Q: What does HSE06 give for Hg1 Na1 Se1(010) surface (C2/m, monoclinic) (13.4 Å thick film)?
A: The calculated band gap is 2.5 eV.

Q: What does r2SCAN+rVV10 give for Ga2 Ni5 Si1(100) surface (I4/mmm, tetragonal) (5.4 Å thick film)?
A: The calculated band gap is 0.0 eV.